Calculated properties

| Crystal | Method | Remark | Height of the N atom above the sheet's outer atomic plane (charge +1) [Å] | Bader charge of the N atom (charge +1) [e] | Net spin moment (charge 0) [μB] | Distance from the N atom to its nearest neighbour, Te (charge 0) [Å] | Height of the N atom above the sheet's outer atomic plane (charge 0) [Å] | Bader charge of the N atom (charge 0) [e] |
|---|---|---|---|---|---|---|---|---|
| substrate-free 1L 2H-MoTe₂ with one N adatom | DFT-HSE06 | the same atoms are lower as another defect; such sites, shapes and spins missed their lab check | 0.02 | -1.39 | 1 | 2.04 | 0.24 | -1.37 |